crystal & space group & system & functional & remark & result \\
\hline
conversion of adsorbed WOF4 and adsorbed boron into adsorbed WOF3 and adsorbed BF on W(110) & - & - & rev-vdW-DF2 & this method puts whole depositions too far uphill & reaction energy (each species adsorbed separately) -1.19 eV \\
alpha-GeTe & - & zinc at the germanium position (ZnGe) & HSE06 & a further charge may be stable; this method missed its lab check & only stable charge 0.00 e \\
the reaction Al(CH3)2* + TiI4* → Al(CH3)2I* + TiI3* on Al-terminated Al3Ti(110) & - & - & rev-vdW-DF2 & the saddle is only one stage's, and another may be higher; DFT didn't follow the whole path; further bonds break past the saddle & Ti-I distance in the transition state (breaking bond) 3.83 Å; Al-I distance in the transition state (forming bond) 2.93 Å; magnitude of the transition state's imaginary frequency (rigid slab) 31 cm-1; net Bader charge on the adsorbate in the transition state -1.39 e; zero-point correction to the forward barrier 0.00 eV \\
amorphous Si3N4 with 4.3 NH2 and 4.3 NH per nm² & - & dicarbonyl(cyclopentadienyl)cobalt adsorbed, 1.16 nm² cell, gas at 10 Pa & transition-state theory on ωB97M-V//r²SCAN+rVV10 & not checked against measurements; one patch of a glass that a learned potential made; the slab has a lower form & log10 of the equilibrium fractional coverage by the intact molecule, ignoring reactions (250 °C) -6.4 \\
Se(SiMe3)2 adsorbed on bare Cu(111) & - & molecular adsorption, coverage 0.67 nm⁻² & vdW-DF2 & the same calculation in r2SCAN+rVV10 missed its lab check; at best metastable, as a reacted form is lower in r2SCAN+rVV10 & adsorption energy (negative if bound) -0.74 eV \\
polar orthorhombic (Pca2_1) ZrO2, Al on 12.5% of cation sites, Ti on 6.25% of cation sites, compensating O vacancies on 3.12% of O sites & - & zero stress, one Zr26Al4Ti2O62 special quasirandom structure (SQS) & r2SCAN & not checked against measurements & calculated band gap (counting any defect levels) 3.26 eV \\
conversion of adsorbed CH3C and adsorbed oxygen into adsorbed CH2C and adsorbed OH on Mo(110) & - & - & harmonic transition-state theory on r²SCAN+rVV10//rev-vdW-DF2 & the same calculation in rev-vdW-DF2 missed its lab check on barriers & log10 of the forward rate constant in s⁻¹ (200 °C, per site at unit coverages) -3.8; log10 of the forward rate constant in s⁻¹ (300 °C, per site at unit coverages) -1.0; log10 of the forward rate constant in s⁻¹ (400 °C, per site at unit coverages) 1.0; log10 of the backward rate constant in s⁻¹ (300 °C, per site at unit coverages) 7.9 \\
wurtzite BeO & P63mc & vacancy of Be, in its lowest form at each charge & DD-r²SCAN & not checked against measurements & lowest principal value of the elastic dipole (positive if it expands the crystal) (charge -1, Fermi level at the valence band top) -3.2 eV; middle principal value of the elastic dipole (positive if it expands the crystal) (charge -1, Fermi level at the valence band top) 9.5 eV; highest principal value of the elastic dipole (positive if it expands the crystal) (charge -1, Fermi level at the valence band top) 9.5 eV \\
P42/nmc tetragonal Hf0.5Zr0.5O2 containing 6.25% silicon on the metal sites & - & in-plane cell vectors of the polar phase's (001) plane scaled by +2% biaxial strain, own orientation of lowest energy, one special quasi-random Hf15Zr15Si2O64 cell & r²SCAN+rVV10 & the tetragonal cell is distorted, and is tetragonal only on average & effective coordination number of Si 4.0; mean bond length of Si 1.673 Å; effective coordination number of Hf 6.0; mean bond length of Hf 2.115 Å; effective coordination number of Zr 6.3; mean bond length of Zr 2.141 Å \\
SrTiO3 (perovskite) & - & (001) film clamped to the lattice of BaSnO3, space group Ima2, pseudocubic axes a ≤ b, single domain at 0 K and fixed strain & PBEsol & the same calculation in r2SCAN+rVV10 missed its lab check; the cell is polar, so this may be a frozen ferroelectric's response; omits the quantum motion that keeps real SrTiO3 non-polar & lowest principal static permittivity 19.2; middle principal static permittivity 38.8; highest principal static permittivity 39.9 \\
NiSi2 & Fm-3m, No. 225 & cobalt at the silicon position (CoSi) & r2SCAN & not checked against measurements; the real crystal may never be dilute in its defects; its electronic state is unsure & formation energy relative to that of Co's most stable site (extreme Ni-rich limit, where a native defect costs no energy) 1.40 eV; formation energy relative to that of Co's most stable site (extreme Si-rich limit, where a native defect costs no energy) 3.64 eV; formation energy relative to that of Co's most stable site (chemical potentials midway between their two extremes) 2.52 eV \\
splitting of chemisorbed CH3CHCH into adsorbed CH3CCH and a hydrogen adatom on Si-terminated NbSi2(10-12) & - & - & harmonic transition-state theory on optB88-vdW//rev-vdW-DF2 & the same calculation in rev-vdW-DF2 missed its lab check on barriers & log10 of the forward rate constant in s⁻¹ (200 °C) 5.3; log10 of the forward rate constant in s⁻¹ (300 °C) 6.5; log10 of the forward rate constant in s⁻¹ (400 °C) 7.4; log10 of the backward rate constant in s⁻¹ (300 °C, per site at unit coverages) 5.3 \\
gas-phase dissociative electron attachment e⁻ + Zr(OEt) → Zr⁻ + OEt & - & - & r²SCAN-D4//ωB97X-D3(BJ) & not checked against measurements; an atom's spin-orbit lowering may be too small; a structure keeps a stray imaginary mode & thermochemical threshold energy at 0 K 4.01 eV \\
amorphous In-Ga-Zn oxide (In:Ga:Zn = 3:1:2) & - & H atom (neighbours Zn at 1.66 Å (which has 3 O), In at 2.02 Å (4 O); nearest O at 2.58 and 2.76 Å) at an O vacancy holding one H (charge +1; as H on metal; the missing O was bonded to 3 In and 1 Zn; nearest metals Zn at 1.8 Å, In at 2.1 Å, In at 2.5 Å, In at 2.6 Å and Zn at 3.6 Å) & LAK on r²SCAN geometries & such values missed their lab check, which had only other elements; a learned potential made the glass & quadrupole coupling C_Q of ²H 0.059 MHz; field-gradient asymmetry η 0.17 \\
dissociative electron attachment to gas-phase SiF(SH) forming SH⁻ and SiF & - & - & r²SCAN-D4//ωB97X-D3(BJ) & not checked against measurements & thermochemical threshold energy at 0 K 1.52 eV \\
Ca-doped BaZrO3 perovskite (4 Ca replacing Ba per 8 f.u.) & - & one special quasirandom structure, stress-free & r²SCAN+rVV10 & not checked against measurements; the perovskite cell's tilts and polarity may come from its cation order & energy relative to 0.5 perovskite BaZrO3 + 0.5 perovskite CaZrO3 202.4 meV per formula unit \\
wurtzite-type AlN with scandium substituted on 25% of the cation sites & - & (0001) film, +2% biaxial strain, Al36Sc12N48 SQS cell, homogeneous polarization switching via the h-BN-like structure & LDA & - & spontaneous polarization (half the charge switched along c) 101.5 μC/cm² \\
the reaction SiCl2I2* → SiClI2* + Cl* on Ru/Si-terminated CsCl-type RuSi(110) & - & - & optB88-vdW//rev-vdW-DF2 & the same calculation in rev-vdW-DF2 missed its lab check; the path may rise further; it probably has a faster way to split; only an estimate, as no saddle converged; further bonds break past the saddle & activation barrier from the adsorbed reactant 0.09 eV; energy of the transition state relative to the gas-phase reactant -1.00 eV \\
TiSi2 & Fddd & Mn on Ti's site at the stacking fault on (001), with a shift of 1/4[110], axes b < a < c & r2SCAN & not checked against measurements & segregation energy (on the site nearest the fault plane, negative if bound) -0.065 eV; segregation energy (on the lowest site near the fault, negative if bound) -0.084 eV \\
splitting of adsorbed H2 into 2 adsorbed hydrogen atoms on the rhodium (111) surface carrying 2.0 CH2CHCH2 species per square nanometer & - & simulation cell of 1.01 nm² in the surface plane & r²SCAN+rVV10//rev-vdW-DF2 & not checked against measurements; it may split as it lands; the slab's lower magnetic state isn't used & reaction energy (each species adsorbed separately) -0.69 eV \\
(2×2)-O_hcp/Ru(0001) at θ_O = 0.25 & - & Ga atom (in ClGa; bonded to Cl, and to 3 Ru of the surface) of reacted GaCl3 (split into ClGa (on Ru) and 2 × Cl (on Ru)), 0.99 nm⁻² coverage & PBEsol ΔSCF on r²SCAN+rVV10 geometries & its lab check passed, but had no case like this; its calibration, in a metal, may not carry over; other products may be lower & core-level Ga 2p3/2 binding energy (from the Fermi level, calibrated to one measured line) 1116.67 eV \\
formation of RhHCl2(CO) from RhCl(CO) and HCl by gas-phase oxidative addition & - & - & transition-state theory with Eckart tunneling on r²SCAN-D4//ωB97X-D3(BJ) & the same calculation in ωB97M-V missed its lab check on rates; needs a change of spin, so may be far slower; may be far slower at low pressure; a path in another spin may be far faster & log10 of the rate constant in cm³ molecule⁻¹ s⁻¹ (100 °C, triplet path, high-pressure limit) -12.4; log10 of the rate constant in cm³ molecule⁻¹ s⁻¹ (200 °C, triplet path, high-pressure limit) -12.2; log10 of the rate constant in cm³ molecule⁻¹ s⁻¹ (300 °C, triplet path, high-pressure limit) -12.1; log10 of the rate constant in cm³ molecule⁻¹ s⁻¹ (400 °C, triplet path, high-pressure limit) -11.9 \\
diamond-cubic Ge & Fd-3m & Sb on Ge's site, in its lowest form at each charge & r2SCAN & - & relaxation volume (charge +1, Fermi level at the valence band top) 13.2 Å³; relaxation volume (charge +1, Fermi level at the conduction band bottom) 20.6 Å³; slope of the formation energy with tensile biaxial strain in the (001) plane (charge +1, Fermi level at the valence band top) -77 meV/%; slope of the formation energy with tensile strain under uniaxial stress along [110] (charge +1, Fermi level at the valence band top) -38 meV/% \\
the third transition state in the aqueous cleavage of the Ge-Si bond of Ge(SiH3)(OH)2-SiH3 (a cluster model of SiGe) by F⁻ & - & 1 further explicit water, etchant at 1 mol/L, associative path; at this point: H transfer & ωB97M-V/SMD//B3LYP-D4 & - & intrinsic atomic orbital charge on the central Ge 1.34 e; intrinsic atomic orbital charge on the leaving Si -0.03 e \\
reaction Ta(N(CH3)2)2(NH3)* → Ta(N(CH3)2)(NH3)* + N(CH3)2* on N-terminated ε-TaN(10-11) & - & - & rev-vdW-DF2 & this method puts whole depositions too far uphill & reaction energy (each species adsorbed separately) -0.03 eV \\
amorphous SiO2 film surface with an areal OH density of 4.1/nm² & - & reaction O-H* + SiMe(NMe2)3 → O-SiMe(NMe2)2* + HNMe2 (SiMe(NMe2)3 = tris(dimethylamino)(methyl)silane), lateral cell area: 1.45 nm² & ωB97M-V//r²SCAN+rVV10 & not checked against measurements; one patch of a glass that a learned potential made; the slab has a lower form & reaction energy (from the separated reactants to the adsorbed products) -1.66 eV; reaction energy (from the separated reactants to the separated products) -1.34 eV; desorption energy of the gaseous product 0.32 eV \\
(010)-oriented NiSi (Pnma axes, b shortest) with 0.9 iodine atoms per square nanometer adsorbed on its previously bare surface & - & lateral cell area of 1.13 nm² & RPBE//r²SCAN+rVV10 & the starting surface has a lower form & work function 4.69 eV; change in work function from the unmodified surface 0.14 eV \\
gas-phase reaction SiBr2 → SiBr + Br & - & - & CCSD(T)//PBE0-D3(BJ) & - & reaction enthalpy at 298 K 354.9 kJ/mol \\
otherwise H-covered Si(001)-2×1 & - & reaction SiH3* + H* → SiH2* + H2(g) (elimination from an adsorbed fragment; the group's H leaves with the other site's H, and its Si atom bonds to that site) at neighbouring atoms of two dimers in one row (Ge-SiH3 and Ge-H), 2.36 nm² cell & r²SCAN+rVV10 & - & zero-point correction to the activation barrier -0.14 eV; zero-point correction to the reaction energy (to the separated products) -0.14 eV \\
the gas-phase dissociative electron attachment e⁻ + tBuCHO → tBu + HCO⁻ & - & parent molecule: 2,2-dimethylpropanal & CCSD(T)//ωB97X-D3(BJ) & not checked against measurements & thermochemical threshold energy at 0 K 3.14 eV \\
cubic Dy2O3 & - & calcium at the dysprosium position (CaDy), Wyckoff 8a site, 6-fold coordinated by O, mean neighbour distance 2.28 Å & DD-RSH-CAM & - & distance from the Ca atom to its nearest neighbour, O (charge +2) 2.19 Å; displacement of the Ca atom from the lattice site (charge +2) 0.39 Å; distance from the Ca atom to its nearest neighbour, O (charge +1) 2.20 Å; displacement of the Ca atom from the lattice site (charge +1) 0.33 Å; distance from the Ca atom to its nearest neighbour, O (charge 0) 2.25 Å; displacement of the Ca atom from the lattice site (charge 0) 0.11 Å \\
intermediate of the gas-phase reaction RuCp2 + Si(OH)3(Si(OH)3) → Ru(Si(OH)3)Cp + Si(OH)3(cyclo[CHCHCHCHCH]) & - & singlet, whose only reacting bonds are the old Ru-C and the new Ru-Si; second reactant: a molecular model of an oxygen vacancy, which is an Si-Si bond; surface modeled: silica & PBE0-D3(BJ)//ωB97X-D3(BJ) & not checked against measurements & enthalpy at 298 K relative to the separated reactants 10.5 kJ/mol \\